Crystal & Symmetry & System & Method & Remark & Result \\
\hline
Co:HfO2 in the non-polar Pbcn phase, with Co on 3.12% of cation sites and compensating V_O on 1.56% of O sites & - & zero external stress, random alloy modelled by one Hf31CoO63 SQS & DFT (r2SCAN) & not checked against measurements & relative energy (polar Pca2_1 phase = 0) 37.2 meV per formula unit \\
amorphous In-Ga-Zn oxide (In:Ga:Zn = 4:1:1) & - & In atom (bonded to 6 O; 3.84 Å from the defect) at an O vacancy holding one H (charge -1; as H on metal; the missing O was bonded to 2 In and 1 Ga; nearest metals In at 1.7 Å, In at 1.8 Å, In at 2.1 Å, In at 3.0 Å and In at 3.6 Å) & LAK on r2SCAN geometries & such values missed their lab check, which had only other elements; a learned potential made the glass; it may ionize in a larger cell; metals trap two of the electrons, and in HSE06 such forms are almost never as stable as charge +1 & nuclear quadrupole interaction constant C_Q(¹¹⁵In) -176 MHz \\
bare α-Al2O3(1-102) & - & surface O atom (bonded to 4 Al; 0.9 Å below the surface's top heavy atom; one of 10 alike) & HSE06 ΔSCF on r2SCAN+rVV10 geometries & - & binding energy E_b of the oxygen 1s level with respect to the vacuum level on a scale anchored to one measured peak 536.27 eV; O 1s binding energy shift relative to the substrate peak 0.37 eV \\
bare Pt(111) slab & - & reaction MoCl5 → MoCl4* + Cl* at a full inhibitor layer of 3-hexyne (bound by hexyne → C6H9* + ½ H2; 3.0 per nm²), less one molecule per cell,, 1.67 nm² surface unit cell & r2SCAN+rVV10 & an unconfirmed saddle & TS bond length of the reacting Mo–Cl pair 3.28 Å; TS bond length of the reacting Mo–Pt pair 3.58 Å; TS bond length of the reacting Cl–Pt pair 2.42 Å \\
amorphous InGaZnO4 & - & O atom (bonded to 1 In, 1 Ga and 1 Zn; 3.53 Å from the defect) at an O vacancy holding two H (charge 0; as two H on metals; the missing O was bonded to 2 Ga and 1 Zn; nearest metals Ga at 1.9 Å, Zn at 2.1 Å, Ga at 2.5 Å, Ga at 3.1 Å and Zn at 3.4 Å) & HSE06 on r2SCAN geometries & such values missed their lab check; a learned potential made the glass & ¹⁷O quadrupolar coupling constant C_Q 5.49 MHz \\
gaseous W(CO)3(N2)⁺ & - & doublet, cation of: tricarbonyl(dinitrogen)tungsten & ωB97X-D3(BJ) & - & zero-point energy 0.893 eV \\
the gas-phase dissociative electron attachment e⁻ + BCl(AsH3) → B(AsH3)⁻ (as loosely held pieces) + Cl & - & - & ωB97M-V//ωB97X-D3(BJ) & not checked against measurements; the neutral has a lower form & thermochemical threshold at 0 K 4.33 eV \\
interstitial H in a non-crystalline In-Ga-Zn mixed oxide (In:Ga:Zn = 3:2:1 by moles of metal) & - & 174-atom model no. 8, E_F = E_CBM, chemical potential from ½H2 & hybrid DFT (HSE06) & a learned potential made the glass; not checked against measurements; includes a lasting rearrangement of the glass & energy of formation at the most favourable site as a hydroxyl group with two neighbouring trapped electrons (charge -1) 0.12 eV \\
gas-phase reaction Cu(C5Me5) → Cu + C5Me5 & - & - & a collision-limit estimate on ωB97M-V//PBE0-D3(BJ) & not checked against measurements & maximum possible log10 k∞ at 200 °C, k∞ in s⁻¹ -2.9; maximum possible log10 k∞ at 300 °C, k∞ in s⁻¹ 0.6; maximum possible log10 k∞ at 400 °C, k∞ in s⁻¹ 3.1 \\
gas-phase electron-impact dissociative ionization e + HfCl2I → HfCl2⁺ + I + 2e & - & - & B2GP-PLYP-D3(BJ)//ωB97X-D3(BJ) & not checked against measurements & thermochemical threshold at 0 K 11.25 eV \\
freestanding anatase (I41/amd) TiO2 (112) slab with 6 cation layers & - & adsorbate density 3 H2O/29 Å² on each face & one-shot HSE06 on r2SCAN+rVV10 orbitals and geometries & not checked against measurements; some molecules are loosely bound and turn easily; sensitive to the arrangement of H & ionisation energy change ΔIE from the bare film (bulk band-edge reference, two-face average) -1.11 eV \\
HF* + O* -> OH* + F* step on the Rh(211) slab & - & - & harmonic transition-state theory on r2SCAN+rVV10//rev-vdW-DF2 & the same calculation in rev-vdW-DF2 missed its lab check on barriers; a lower minimum lies just before the saddle; the slab's lower magnetic state isn't used & log10 k_fwd (s⁻¹ per site, unit coverages) at 200 °C 12.9; log10 k_fwd (s⁻¹ per site, unit coverages) at 300 °C 12.6; log10 k_fwd (s⁻¹ per site, unit coverages) at 400 °C 12.3 \\
c-indium oxide & - & vanadium atom occupying an In lattice site, In site with 6 O ligands, mean bond length 2.19 Å, net spin moment 1 μB when the charge is +1 and 2 μB when it is 0 & hybrid DFT (HSE06) & the carrier changes its orbital on the way; from an extrapolated curve; such barriers missed their lab check, and real ones can be far lower & activation barrier for capture of an electron at charge +1, Marcus model 0.15 eV \\
gas-phase reaction Hf(nPr)(OMe)3 → HfH(OMe)3 + propene & - & - & CCSD(T)//PBE0-D3(BJ) & not checked against measurements & one-step enthalpy of the transition state relative to the reactants at 298 K 142.4 kJ mol⁻¹ \\
gaseous MoOCl(OiPr) & - & name: chloro(isopropoxo)oxomolybdenum & ωB97X-D3(BJ) & - & smallest molybdenum–oxygen internuclear separation (central atom to ligand) 1.655 Å; largest Mo–O separation between centre and ligand 1.867 Å; Mo–Cl distance 2.290 Å; minimum Cl-Mo-O angle 115 degrees; maximum Cl-Mo-O angle 117 degrees; O–Mo–O interatomic angle 127 degrees \\
the aqueous cleavage of the Si-Si bond of SiHF-Si on an edge of a ten-atom cage cut from silicon and capped with H, as on a (100) face (a cluster model of silicon) by OH⁻ & - & 3 further explicit waters, etchant at 1 mol/L, associative path & r2SCAN-D4/SMD//B3LYP-D4 & this method missed its lab check; the change with temperature is unreliable; rough, as its top isn't a saddle & log10 of the Eyring rate constant per bond (s⁻¹) at 80 °C and 1 M etchant 5.5 \\
gas-phase reaction Al(NHMe)3 → AlH(NHMe)2 + HN=CH2 & - & - & ωB97M(2)//PBE0-D3(BJ) & not checked against measurements & enthalpy change of the reaction at 298 K 175.8 kJ mol⁻¹ \\
monoclinic hafnium oxide & - & Hf self-interstitial, total magnetic moment 1 μB for q = +3 and 0 μB for q = +2 & DD-r2SCAN & - & total mass-weighted distortion ΔQ (+3/+2) 3.23 amu^½ Å; maximum ionic displacement between the +3 and +2 charge states 0.16 Å \\
aqueous cleavage of the Ge-Ge bond of Ge(OH)2-Ge on an edge of a ten-atom cage cut from germanium and capped with H, as on a (100) face (a cluster model of germanium) by HF & - & associative attack at 1 molar etchant, with 3 more water molecules included explicitly & ωB97M-V/SMD//B3LYP-D4 & this method missed its lab check & electronic energy of the third intermediate relative to the separated reactants (with the bond broken and a new group on the center) 64.0 kJ/mol; ΔE_el(TS4, H transfer) vs. separated reactants 74.5 kJ mol⁻¹; product complex (PC) electronic energy relative to infinitely separated reactants -49.0 kJ mol⁻¹ \\
hydrogenated amorphous silicon carbonitride (SiCN:H) with 39% H (modelled as Si36N22C28H54) & - & reaction Si-C + H2S → Si-SH + H-C of one molecule with one Si-C bond, mean over 3 typical bonds & PBE0-D3(BJ) on r2SCAN+rVV10 geometries & the same calculation in r2SCAN+rVV10 missed its lab check on reaction energies; the glass is a bond-switching model; many such bonds gave no path & overall reaction energy from the free gas molecule and guest-free glass to the product (negative if downhill) 1.15 eV \\
vacant O site near the amorphous HfO2/monolayer MoS2 interface & - & 4.2 Å inside amorphous HfO2 from interface 1, site coordinated by 3 Hf, Fermi level at the valence band maximum of single-layer MoS2, relative to O2 molecules & HSE06+D3(BJ) & one site in one model; not checked against measurements & formation energy of the defect with charge q = +1 3.50 eV; formation energy of the defect with charge q = 0 6.21 eV \\
tantalum & Im-3m & substitutional Rh on the Ta site at the maximum of the generalized stacking fault energy (GSFE) curve for 1/2[1-11] slip on the (110) plane & RPBE on r2SCAN geometries & not checked against measurements & ΔE_seg (site adjacent to the fault plane, nearest position, negative = segregation favored) 0.154 eV; E_seg at the most stable site near the fault, negative for binding 0.022 eV \\
solid W2Br8S2 & - & molecular crystal, space group P21/c, 2 formula units per primitive cell & r2SCAN+rVV10//rev-vdW-DF2 & the same calculation in rev-vdW-DF2 missed its lab check on differences between like compounds; melting and decomposition are ignored; the crystal's vibrations may need more k-points & decadic logarithm of the saturation pressure p_sat in Pa at 25 °C -1.6; decadic logarithm of the saturation pressure p_sat in Pa at 75 °C 0.8; decadic logarithm of the saturation pressure p_sat in Pa at 125 °C 2.5; decadic logarithm of the saturation pressure p_sat in Pa at 175 °C 3.9; temperature at which the vapour pressure of the solid reaches 1 Torr 386 K \\
hydrogen interstitial (H_i) in amorphous Ga-Zn oxide with Ga:Zn = 1:5 & - & 150-atom model no. 6, E_F = E_CBM, chemical potential from ½H2 & HSE06 (relaxed in HSE06) & a learned potential made the glass; not checked against measurements & E_form at the most stable site (q = -1, hydride only for q = -1) 0.66 eV \\
amorphous SiO2 with 4.1 OH per 100 Å² of surface & - & methanethiol adsorbed, 1.45 nm² surface unit cell & transition-state theory on HSE06-D3(BJ)//r2SCAN+rVV10 & not checked against measurements; one patch of a glass that a learned potential made; the slab has a lower form & activation energy of non-dissociative desorption at 250 °C (Arrhenius) 0.65 eV; decadic logarithm of the molecular desorption rate constant in s⁻¹ at 150 °C 7.8; decadic logarithm of the molecular desorption rate constant in s⁻¹ at 250 °C 9.3; decadic logarithm of the molecular desorption rate constant in s⁻¹ at 350 °C 10.3; decadic logarithm of the molecular desorption rate constant in s⁻¹ at 450 °C 11.0 \\
Al(CH3)2Br(a) → Al(CH3)2(a) + Br(a) on the Mo(110) facet & - & - & rev-vdW-DF2 & an earlier saddle may be higher; a reactant or product has no intact minimum & breaking Al-Br bond distance at the TS 3.70 Å; rigid-slab imaginary frequency at the first-order saddle point, given as a positive number 61 cm⁻¹; net Bader charge of the adsorbate at the transition state -0.38 e \\
amorphous MgSiO3 & - & reaction Mg-O + H2O → Mg-OH + H-O of one molecule with one Mg-O bond, at one 1.97 Å bond picked for a low transition state and for a low product, with the attacked Mg bonded to 4 O, and the leaving O to 1 Si and 2 Mg at angles of 91° and 141° to the bond & rev-vdW-DF2 on r2SCAN+rVV10 geometries & not checked against measurements; a learned potential made the glass; other bonds change too; the search is unsure in glasses with a metal & energy of the pre-reaction complex relative to the gas-phase molecule and the bare glass -1.37 eV \\
4H-silicon carbide & P6_3mc & Ga atom occupying a C lattice site, substitutional site 2b, coordination number 4 with Si ligands, mean bond length at the site 1.88 Å & DD-RSH-CAM & this method missed its lab check on levels & 0–0 transition energy for hole capture starting from charge state -1 1.83 eV; Franck–Condon shift for hole capture at charge -1 0.37 eV; ⟨ħω⟩ (h⁺ capture, initial q = -1) 82 meV; Huang–Rhys factor (lower bound) for hole capture in the -1 charge state 4.5; classical barrier for nonradiative hole capture in charge state -1 1.45 eV; free-to-bound emission peak (radiative hole capture, initial q = -1) 1.46 eV \\
wurtzite zinc oxide & - & vacancy–vacancy complex (V(O)–V(Zn)), charge +2, spin 1, about Cs symmetry, nucleus: O with 3 Zn at 2.00 to 2.01 Å, with the most spin, mean of 2 alike & DD-PBE0 on HSE06 geometries & - & ¹⁷O Fermi contact term -25.3 MHz; ¹⁷O axial hyperfine parameter b with A∥ = a + 2b -61.1 MHz; e²qQ/h for ¹⁷O -12.9 MHz; spin density integrated over the atom's Voronoi cell 0.833 electrons \\
gas-phase reaction AuMe3(PEt3) → AuMe3 + PEt3 & - & - & a collision-limit estimate on CCSD(T)//PBE0-D3(BJ) & not checked against measurements & maximum possible log10 k∞ at 200 °C, k∞ in s⁻¹ -0.4; maximum possible log10 k∞ at 300 °C, k∞ in s⁻¹ 3.1; maximum possible log10 k∞ at 400 °C, k∞ in s⁻¹ 5.5 \\
single Ir atom inserted into an amorphous SiN:H network with 20 at.% H & - & charge state -1, E_F at midgap, averaged over the lowest-energy site of each cell & HSE06 on r2SCAN geometries & not checked against measurements; the glass is a bond-switching model & E_sol vs. isolated Ir atom -5.28 eV \\
atomic oxygen adsorbed on iridium (111) with fluorine preadsorbed at 11.6 atoms/nm² & - & 1.03 nm² surface supercell & optB88-vdW//rev-vdW-DF2 & the same calculation in rev-vdW-DF2 missed its lab check on clean surfaces & energy of formation from H2O(g) and H2(g) 0.55 eV; change in adsorption energy relative to the clean surface (positive = weaker binding) 0.15 eV \\